First-principles data

compound; space group; functional; result
SrNi3Pd4O12 (strontium nickel palladium oxide); Im-3; r²SCAN+U; "interband imaginary permittivity ε″ at 3 eV 11; interband imaginary permittivity ε″ at 5 eV 5.1"
intermetallic LaAu3Sn2; Immm; r²SCAN; "interband imaginary permittivity ε″ at 3 eV 9.8; interband imaginary permittivity ε″ at 5 eV 6.6"
PtCu15Au4; P4/mmm; r²SCAN; "interband imaginary permittivity ε″ at 0.5 eV 179; interband imaginary permittivity ε″ at 0.75 eV 59; interband imaginary permittivity ε″ at 1 eV 23; interband imaginary permittivity ε″ at 1.25 eV 14; interband imaginary permittivity ε″ at 1.5 eV 9.7; interband imaginary permittivity ε″ at 2 eV 10"
intermetallic Zr2Co2Al; P4/mbm; r²SCAN; "interband imaginary permittivity ε″ at 3 eV 19; interband imaginary permittivity ε″ at 5 eV 9.0"
intermetallic LaPdAl; P-62m; r²SCAN; "interband imaginary permittivity ε″ at 3 eV 11; interband imaginary permittivity ε″ at 5 eV 8.2"
Mg2SnS; R-3m; r²SCAN; "interband imaginary permittivity ε″ at 3 eV 5.7; interband imaginary permittivity ε″ at 5 eV 6.7"
intermetallic Mg5Ag4Sn; P4/mmm; r²SCAN; "interband imaginary permittivity ε″ at 3 eV 5.9; interband imaginary permittivity ε″ at 5 eV 2.2"
Sc2IrSi (scandium iridium silicide); Amm2; r²SCAN; "interband imaginary permittivity ε″ at 0.5 eV 45; interband imaginary permittivity ε″ at 0.75 eV 39; interband imaginary permittivity ε″ at 1 eV 41; interband imaginary permittivity ε″ at 1.25 eV 43; interband imaginary permittivity ε″ at 1.5 eV 32; interband imaginary permittivity ε″ at 2 eV 19"
Y6P2Te3S; C2/m; r²SCAN+rVV10; "interband imaginary permittivity ε″ at 3 eV 4.9; interband imaginary permittivity ε″ at 5 eV 9.1"
intermetallic CuAu4Zn2Sn; R-3m; r²SCAN; "interband imaginary permittivity ε″ at 3 eV 6.5; interband imaginary permittivity ε″ at 5 eV 4.8"
intermetallic Ti3Fe2Cu; P4/mmm; r²SCAN; "interband imaginary permittivity ε″ at 3 eV 19; interband imaginary permittivity ε″ at 5 eV 9.9"
Hf2GaTe (hafnium gallium telluride); Cmcm; r²SCAN+rVV10; "interband imaginary permittivity ε″ at 0.5 eV 17; interband imaginary permittivity ε″ at 0.75 eV 14; interband imaginary permittivity ε″ at 1 eV 20; interband imaginary permittivity ε″ at 1.25 eV 21; interband imaginary permittivity ε″ at 1.5 eV 22; interband imaginary permittivity ε″ at 2 eV 12"